{"compound": "YMnPb", "space_group": "No. 194", "method": "MACE-MPA-0 (machine-learned potential)", "volume per atom [Å^3/atom]": 23.3}
{"compound": "Ca₂LaAlN", "space_group": "No. 123", "method": "MS0", "formation enthalpy [eV/atom]": -0.66}
{"compound": "NiCu2Pt", "space_group": "P4/mmm", "method": "r2SCAN+rVV10", "calculated band gap Eg [eV]": 0.00}
{"compound": "AuPS₂", "space_group": "No. 6", "system": "+1% biaxial strain in the (100) plane", "method": "r2SCAN+D3(BJ)", "energy relative to the unstrained structure [meV atom⁻¹]": 1.694, "direction-averaged in-plane stress σip (positive for tension) [GPa]": 1.229}
{"compound": "MgHgSe2", "space_group": "I-42d", "system": "+2% uniaxial strain along [001]", "method": "r²SCAN", "lowest zone-centre optic mode frequency (negative when imaginary) [1/cm]": 27.87}
{"compound": "ZrPd3Au2", "space_group": "Cmmm", "system": "-1% biaxial strain in the (001) plane", "method": "GGA-PBEsol", "lowest zone-centre optic mode frequency (negative when imaginary) [1/cm]": 87.20}
{"compound": "Li₂ScGaTe₄", "space_group": "No. 82", "method": "LDA", "volume per atom [Å^3/atom]": 30.1}
{"compound": "BeAg₂SnS₄", "space_group": "No. 121", "method": "LDA", "formation enthalpy [eV/atom]": -0.49}
{"compound": "MgHgO₂", "space_group": "No. 166", "method": "PBEsol+D3(BJ)", "calculated band gap Eg [eV]": 1.76}
{"compound": "SrMg₅Bi₄", "space_group": "No. 164", "method": "HSE", "calculated band gap Eg [eV]": 0.57}
{"compound": "HfTe₂", "space_group": "No. 186", "system": "-1% biaxial strain in the (0001) plane", "method": "optB88-vdW", "volume per atom [Å^3/atom]": 31.8}
{"compound": "TlBiF₄", "space_group": "No. 166", "method": "SevenNet-l3i5 (machine-learned potential)", "VRH shear modulus G [GPa]": 16.61, "isotropic Young's modulus in the Voigt–Reuss–Hill (VRH) scheme [GPa]": 44.40, "Hill-averaged Poisson ratio": 0.337, "polycrystalline P-wave velocity [km s⁻¹]": 3.102, "vt (polycrystal) [km s⁻¹]": 1.539, "Debye temperature ΘD from the average sound velocity [K]": 191.7}
{"compound": "CdIn₂GeSbAs₃", "space_group": "No. 8", "system": "-1.5% uniaxial strain along [010]", "method": "SevenNet-l3i5 (machine-learned potential)", "energy relative to the unstrained structure [meV atom⁻¹]": 1.035, "uniaxial tensile stress (negative in compression) [GPa]": -0.746}
{"compound": "Ca₄GeP", "space_group": "No. 123", "method": "GGA-PBEsol", "resistivity–mean free path product in the basal plane [10⁻¹⁶ Ω m²]": 32.31, "ρ0λ along c [10⁻¹⁶ Ω m²]": 25.96, "Hill-averaged Poisson ratio": 0.248, "polycrystalline P-wave velocity [km s⁻¹]": 5.412, "vt (polycrystal) [km s⁻¹]": 3.133, "Debye temperature ΘD from the average sound velocity [K]": 342.2}
{"compound": "Cs₄TlBr₅", "space_group": "No. 79", "system": "-0.5% biaxial strain in the (001) plane", "method": "GGA-PBEsol", "εs": 7.9}
{"compound": "Mg2SiO4", "space_group": "Cmc21", "system": "+2.4% biaxial strain in the (001) plane", "method": "GGA-PBEsol", "lowest zone-centre optic mode frequency (negative when imaginary) [1/cm]": 85.66, "average ε∞": 3.368, "polarization-averaged long-wavelength refractive index": 1.835, "experimental value": "unstrained Mg2SiO4 (forsterite): refractive index = 1.67 (at 589 nm, single value for birefringent crystal)"}
{"compound": "MgCdO2", "space_group": "R3m", "system": "at 8 GPa", "method": "HSE", "calculated direct band gap [eV]": 2.236}
{"compound": "SnGeN₂", "space_group": "No. 122", "system": "on the lattice of ZnGeN2", "method": "GGA-PBEsol", "lowest zone-centre optic mode frequency (negative when imaginary) [1/cm]": -277.3}
{"compound": "SrCa2LaRh", "space_group": "P4/mmm", "system": "on the lattice of SrCa2LaNi", "method": "r²SCAN", "nearest-neighbor distance averaged over all atoms [Å]": 3.027, "⟨d⟩ from the Rh site to its 6 NNs [Å]": 2.838}
{"compound": "Cd₃Ga₃Sb₃Se₂S", "space_group": "No. 8", "method": "r²SCAN", "mh* (harmonic average over directions) [mₑ]": 0.109, "ω_max(Γ) of the simulation cell [1/cm]": 294.9, "ΔE_mix vs. R3m CdGaSbSe and R3m CdGaSbS [meV atom⁻¹]": -0.185}
{"compound": "AgBr3", "space_group": "R-3m", "method": "GFN1-xTB (tight binding)", "volume per atom [Å^3/atom]": 31.5}
{"compound": "Ag2In", "space_group": "Pmmn", "method": "GGA-PBEsol", "theoretical density [g/cm^3]": 9.912, "nearest-neighbor distance averaged over all atoms [Å]": 2.819, "lattice constant a [Å]": 2.971, "lattice constant b [Å]": 4.680, "lattice parameter c [Å]": 7.967, "first-shell ⟨d⟩ at the Ag site [Å]": 3.000}
{"compound": "BaSrHf2O6", "space_group": "R3", "method": "DD-RSH-CAM", "calculated direct band gap [eV]": 7.606}
{"compound": "RbLi₂BN₂", "space_group": "No. 139", "system": "on the lattice of KLi2BN2", "method": "GGA-PBEsol", "lowest zone-centre optic mode frequency (negative when imaginary) [1/cm]": 117.7, "average ε∞": 3.841, "polarization-averaged long-wavelength refractive index": 1.960, "birefringence (ne − no)": 0.186}
{"compound": "Ga₅AlN₂P₄", "space_group": "No. 156", "system": "-0.8% biaxial strain in the (11-20) plane", "method": "GGA-PBEsol", "volume per atom [Å^3/atom]": 17.0}
{"compound": "LaNaO₂", "space_group": "No. 166", "system": "on the lattice of LaCuO2", "method": "DD-r2SCANH", "calculated band gap Eg [eV]": 3.83}
{"compound": "RuAg", "space_group": "No. 156", "system": "on the lattice of RuIr", "method": "r2SCAN-L", "calculated band gap Eg [eV]": 0.00}
{"compound": "Ta₅Au", "space_group": "No. 12", "method": "GGA-PBEsol", "lowest zone-centre optic mode frequency (negative when imaginary) [1/cm]": 94.45}
{"compound": "HfNb₅", "space_group": "No. 65", "system": "on the lattice of TaNb5", "method": "GGA-PBEsol", "nearest-neighbor distance averaged over all atoms [Å]": 2.804, "⟨d⟩ from the Hf site to its 8 NNs [Å]": 2.868}
{"compound": "Sr₂GaO₄", "space_group": "No. 139", "system": "on the lattice of Sr2AlO4", "method": "GGA-PBEsol", "remark": "doubtful", "electrical resistivity at 300 K [μΩ·cm]": 104.8}
{"compound": "InGa₂Al₂P₅", "space_group": "No. 119", "method": "HSE", "formation enthalpy [eV/atom]": -0.55}
{"compound": "3R-CuAlO₂", "system": "+3% biaxial strain in the (10-10) plane, other dimensions held", "method": "r2SCAN-L", "calculated direct band gap [eV]": 2.650}